DFT results

formula & symmetry & functional & optical dielectric constant (real part, 633 nm) & imaginary permittivity ε″ at 633 nm \\
\hline
Sc6Pd5Sn & Cmmm & r2SCAN & -3.3 & 7.4 \\
CaNiZn & P63/mmc & r2SCAN & -6.1 & 16 \\
Hf3MnIr2 & P4/mmm & r2SCAN & 6.6 & 20 \\
Mg4In3Bi & Pmma & r2SCAN & -23 & 20 \\
Hf2Co3Ru & R-3m & r2SCAN & 1.7 & 31 \\
CsOsIrP2 & I-4m2 & r2SCAN & 13 & 9.0 \\
LaPd2Zn9 & I41/amd & r2SCAN & -11 & 21 \\
SrMg4Pt & Pmma & r2SCAN & -10 & 12 \\
Mg3Ag4Al4 & Immm & r2SCAN & -19 & 20 \\
Mg3TiNi2 & Fd-3m & r2SCAN & 3.0 & 27 \\
Ta2Ga3Al4 & C2/m & r2SCAN & 17 & 28 \\
Pt2HfIn & P63/mmc & r2SCAN & 4.5 & 9.2 \\